1. amorphous multicomponent oxide with In, Ga and Zn cations in a mole ratio of 3:2:1, O atom (bonded to 3 In; 3.19 Å from the defect) at interstitial H (charge -1; as H on metal; nearest metals Zn at 1.7 Å, In at 2.0 Å, Ga at 3.0 Å, In at 3.3 Å and Zn at 3.4 Å): r²SCAN (remark: such values missed their lab check; a learned potential made the glass; usually not the lowest form at this charge; includes a lasting rearrangement of the glass) C_Q(¹⁷O) 5.76 MHz, electric field gradient asymmetry parameter 0.82
2. fluorine-terminated m-HfO2(-111) with a F surface density of 18.3 nm⁻², ligand transfer F* + AlCl(CH3)2 → CH3* + AlFCl(CH3), which hands CH3 to a top Hf atom (originally bonded to 5 F and 3 O), cell area 1.31 nm²: ωB97M-V//r2SCAN+rVV10 (remark: not checked against measurements; other bonds change too; the starting site has a lower form; the surface is metastable, as it has a lower form) ΔE_rxn from the most strongly bound state found to the separated products 1.91 eV
3. Cl-terminated Si0.5Ge0.5(100)-(2×1) (one Cl per dimer atom), one impact of a neutral 15 eV Ar atom, at normal incidence onto a 0 K slab, aimed 0.1 Å from the highest Si, flight line 0.64 Å from Cl (1.9 Å above the top) and 0.10 Å from Si (at the top), depth below the top host atom, heights above it negative: r2SCAN molecular dynamics (remark: one trajectory, not a mean) instantaneous separation r between the projectile and its nearest neighbour at 60 fs 2.62 Å, instantaneous separation r between the projectile and its nearest neighbour at 98.3 fs 2.93 Å, instantaneous separation r between the projectile and its nearest neighbour at 182.3 fs 3.39 Å, instantaneous separation r between the projectile and its nearest neighbour at 266.3 fs 3.48 Å, instantaneous separation r between the projectile and its nearest neighbour at 350.3 fs 3.79 Å, instantaneous separation r between the projectile and its nearest neighbour at 434.3 fs 4.06 Å
4. bixbyite yttrium sesquioxide, Zn(Y), charge +1, spin 1, on the Y site with 6 O at a mean 2.28 Å, about C2 symmetry, nucleus: O with 3 Y at 2.26 to 2.36 Å, with the most spin, mean of 2 alike: HSE06 (remark: a lower, rearranged state exists) ¹⁷O A_iso -20.8 MHz, axial component of the ¹⁷O hyperfine tensor, (A∥ − A_iso)/2 -61.1 MHz, oxygen-17 quadrupole coupling constant (QCC) -14.9 MHz, asymmetry parameter η 0.06, atomic spin population (Voronoi partitioning) 0.831 electrons, l = 0 projected spin population in the atom's PAW sphere 0.011 electrons
5. h-BN (P63/mmc), C on B's site next to a vacancy of N, at the measured lattice, charge -2, atom: C with 2 B at 1.48 to 1.55 Å and 1 N at 1.85 Å, part of the defect: r²SCAN ground-state q_Bader(C) -1.50 e
6. wurtzite AlN (P63mc), Zr on Al's site next to a vacancy of N, charge 0, spin 1, about Cs symmetry, nucleus: Zr with 4 N at 2.10 to 2.86 Å, part of the defect and with the most spin: DD-PBE0 on HSE06 geometries (remark: hardly checked against measurements for such a metal; much of the isotropic part may be the PAW potential's error; the isotropic part is numerically unsure by about 3 MHz; the orbital term is left out, and may be large; the isotropic part lacks core polarization) a_iso(⁹¹Zr) 16.4 MHz
7. the reaction Cu(hfac)(vtms)* → Cu(CF3C(O)CC(CF3)O)(vtms)* + H* on Al/Cu-terminated η2-CuAl(001) (axes b < c < a), hfac: hexafluoroacetylacetonate, vtms: vinyltrimethylsilane, SiC5H12: harmonic transition-state theory on rev-vdW-DF2 (remark: this method missed its lab check on barriers; the barrier may be too low, as DFT didn't follow the whole path; a much lower path may exist; it probably has a faster way to split) log10(kf/s⁻¹) at 200 °C -5.4, log10(kf/s⁻¹) at 300 °C -2.1, log10(kf/s⁻¹) at 400 °C 0.3, log10 of the reverse reaction rate per site in s⁻¹ at unit coverages and 300 °C 5.7, log10 of the reaction probability per incident gas molecule at 300 °C 0.0
8. H2O adsorbed on Mo(321) precovered with 10.8 F per nm², 1.11 nm² cell: rev-vdW-DF2 (remark: this method missed its lab check on clean surfaces) energy of adsorption (negative = exothermic) -0.44 eV
9. amorphous In-Zn oxide (In:Zn = 1:5), O atom (neighbours Zn at 1.84 Å (which has 3 O), Zn at 1.96 Å (4 O), Zn at 1.96 Å (4 O), Zn at 2.21 Å (5 O)), defect-free, quenched sample 6, 1 eV broadening, energy scale calibrated to ZnO's measured peak: LAK with a full core hole on r2SCAN geometries (remark: such values missed their lab check; a learned potential made the glass) O K-edge onset energy (σ = 0.25 Mb) 531.73 eV, centre of gravity of the oxygen K-edge X-ray absorption spectrum over 528–548 eV 538.96 eV, O K-edge NEXAFS peak position (1st of 2) 534.4 eV, photon energy of O K-edge absorption peak 2 of 2 544.0 eV
10. amorphous multicomponent oxide with In, Ga and Zn cations in a mole ratio of 5:1:3, O atom (of a hydroxyl; neighbours In at 2.25 Å (which has 3 O), In at 2.27 Å (6 O), In at 2.34 Å (6 O); H at 0.986 Å; 0.99 Å from the defect) at interstitial H (charge -1; as a hydroxyl; nearest metals In at 2.3 Å, Zn at 2.5 Å, In at 2.5 Å, In at 2.7 Å and Zn at 3.0 Å): r²SCAN (remark: not checked against measurements; a learned potential made the glass; metals trap two of the electrons, and in HSE06 such forms are almost never as stable as charge +1; includes a lasting rearrangement of the glass; without the cell's charged background, about 0.2 eV higher per unit of positive charge; with the core hole its sign may differ) ΔEB(O 1s, initial state) with respect to the pristine-film O average 0.69 eV, defect-induced initial-state shift in the O 1s binding energy of the same atom 0.39 eV
11. amorphous In-Ga oxide (In:Ga = 1:2), Ga atom (bonded to 4 O; 2.48 Å from the defect) at interstitial H (charge +1; as a hydroxyl; nearest metals Ga at 2.4 Å, Ga at 2.5 Å, In at 2.6 Å, Ga at 2.9 Å and In at 3.3 Å): r²SCAN (remark: such values missed their lab check; a learned potential made the glass; includes a lasting rearrangement of the glass) ⁷¹Ga quadrupolar coupling constant C_Q 24.3 MHz, electric field gradient asymmetry parameter 0.50
12. triclinic ordered GeSe0.25S0.75 (P-1, triclinic), Br(S), chemically ordered alloy, 2i site, 3 Ge neighbors, mean bond length 2.44 Å: HSE06 (remark: this method missed its lab check) most positive stable charge 1 e, lower end of the stable charge-state range -1 e